Calculated properties

Compound	System	Method	Longest carbon-hydrogen bond length in the adsorbate [Å]	Carbon–oxygen bond length in the adsorbate [Å]	Oxygen–hydrogen bond length in the adsorbate [Å]
CH3OH/Rh(111) with 1.9 EtCp nm⁻² preadsorbed	periodic surface cell of 1.57 square nanometres	rev-vdW-DF2	1.11	1.43	0.99